Calculated properties

ωB97M-V/SMD//B3LYP-D4 gives the second intermediate in the aqueous cleavage of the B-O bond of B(OH)2-OSi(OH)3 (a cluster model of borosilicate glass) by acid hydrolysis with H3O⁺ (4 further explicit waters, etchant at 1 mol/L, associative path; at this point: adduct) a B-O Wiberg bond order (bond to the leaving group) of 0.60, an intrinsic atomic orbital charge on the central B of 0.92 e and an intrinsic atomic orbital charge on the leaving O of -0.78 e. ωB97M-V/SMD//B3LYP-D4 predicts that the intermediate in the aqueous cleavage of the B-O bond of B(OH)2-OSi(OH)3 (a cluster model of borosilicate glass) by OH⁻ (4 further explicit waters, etchant at 1 mol/L, associative path; at this point: adduct) has a B-O Wiberg bond order (bond to the leaving group) of 0.78, an intrinsic atomic orbital charge on the central B of 0.87 e and an intrinsic atomic orbital charge on the leaving O of -0.91 e.